NbMnAu$_{2}$ (P4/mmm, tetragonal) by DFT-r2SCAN -> unscreened intraband plasma energy 5.18 eV, lowest of the three principal unscreened plasma energies 2.80 eV, lowest bulk plasmon energy 11.95 eV, LSPR quality factor −ε′/ε″ (λ = 633 nm) 0.32, α$_{s}$ (opaque sample) 35 %, T$_{lum}$ (film thickness 10 nm) 25 %